At the RPA@r2SCAN level, Mo1 Ni2 Ta1 Ti2 (P4mm, #99) (remark: doubtful: it includes the strain energy of another functional's geometry) shows a ΔEf of -0.21 eV/atom. According to r2SCAN+rVV10, Mg2Hg3S5 (I-4m2) has a ΔEf of -0.80 eV/atom. At the DFT (r2SCAN) level, CdZn2HgSe3Te (Cm) (Cm order with 50% unlike pairs) shows a ΔEf of -0.59 eV/atom. According to DFT (LDA), Ba2 Ir1 Se6 Sr1 (Fm3̄m, #225) (remark: doubtful: it includes the strain energy of another functional's geometry) has a ΔEf of -1.00 eV/atom. At the hybrid DFT (HSE06) level, Ir3 Ni2 Pt1 (P3m1, #156) (remark: doubtful: it includes the strain energy of another functional's geometry) shows a ΔEf of -0.02 eV/atom. According to SOGGA, CaPt2GaPb (P4/nmm) has a ΔEf of -0.55 eV/atom. At the DFT-PBEsol level, Mg2 S4 Sn1 (I4̄2m, #121) shows a ΔEf of -0.94 eV/atom. According to vdW-DF-cx, C₇H₅NO₅ (P1̄, #2) (remark: doubtful: it includes the strain energy of another functional's geometry) has a ΔEf of -0.39 eV/atom. According to r2SCAN-L, RbNaCu2H4 (F-43m) has a ΔEf of -0.09 eV/atom. At the hybrid DFT (HSE06) level, Si5Se6 (C2/m) (remark: doubtful: it includes the strain energy of another functional's geometry) shows a ΔEf of 0.02 eV/atom. According to OFR2, Ge3 Hf2 Si1 V6 (C2, #5) has a ΔEf of -0.30 eV/atom. According to DFT-PBEsol, Ba2 Hg1 O4 Zn1 (P2/m, #10) has a ΔEf of -1.83 eV/atom. According to DFT (r2SCAN), Ag2 Al3 Fe1 Ga3 (P6̄2m, #189) has a ΔEf of 0.06 eV/atom. According to DFT-PBEsol, Co3NiS6 (R-3) has a ΔEf of -0.49 eV/atom. According to DFT-PBEsol, Cd1 S1 Se1 Zn1 (P6₃mc, #186) has a ΔEf of -0.65 eV/atom. According to PBEsol+D3(BJ), PbZn7S7Se (P3m1) has a ΔEf of -0.76 eV/atom. According to mBEEF, S5 Se1 Ti3 (R3, #146) (remark: doubtful: it includes the strain energy of another functional's geometry) has a ΔEf of -1.36 eV/atom. At the DFT-PBEsol level, V2CoSn (Immm) shows a ΔEf of -0.11 eV/atom. At the SevenNet-0+D3(BJ) (machine-learned potential) level, CClN (I4mm) shows a ΔEf of 0.26 eV/atom. According to DFT (r2SCAN), Li6 Pd1 (R3̄m, #166) has a ΔEf of -0.15 eV/atom. At the MACE-MPA-0 (machine-learned potential) level, Cr8 Ru1 (I4/mmm, #139) shows a ΔEf of 0.07 eV/atom. According to MS1, Cl6 Li1 Na1 Pb2 (R3, #146) (remark: doubtful: it includes the strain energy of another functional's geometry) has a ΔEf of -1.45 eV/atom. At the BLYP level, Ag2 Co1 Si1 Te4 (I4̄2m, #121) (remark: doubtful: it includes the strain energy of another functional's geometry) shows a ΔEf of 0.05 eV/atom. At the DFT (r2SCAN) level, Sb4 Sc5 Te1 (I4/m, #87) shows a ΔEf of -1.20 eV/atom. According to WC, Al1 Cu1 W1 (Imma, #74) (remark: doubtful: it includes the strain energy of another functional's geometry) has a ΔEf of -0.09 eV/atom. At the hybrid DFT (HSE06) level, Mn2GaAl (P4/mmm) (remark: doubtful: it includes the strain energy of another functional's geometry) shows a ΔEf of 0.12 eV/atom. According to revTPSS, Li1 Na1 O6 Ru2 (C2, #5) (remark: doubtful: it includes the strain energy of another functional's geometry) has a ΔEf of -1.14 eV/atom. At the optB88-vdW level, Pt1 Re1 S2 Se2 (Cm, #8) (remark: doubtful: it includes the strain energy of another functional's geometry) shows a ΔEf of -0.22 eV/atom. At the vdW-DF level, Au2CdSiSe4 (Pmn21) (remark: doubtful: it includes the strain energy of another functional's geometry) shows a ΔEf of -0.18 eV/atom. According to MS2, Mg1 Se1 Te3 Zn3 (Amm2, #38) (remark: doubtful: it includes the strain energy of another functional's geometry) has a ΔEf of -0.55 eV/atom. According to DFT (LDA), Hf5 Ir4 Rh1 (P4/mmm, #123) (remark: doubtful: it includes the strain energy of another functional's geometry) has a ΔEf of -0.88 eV/atom. At the MACE-MPA-0 (machine-learned potential) level, C3 Ta3 W2 Zr1 (P3m1, #156) shows a ΔEf of -0.45 eV/atom.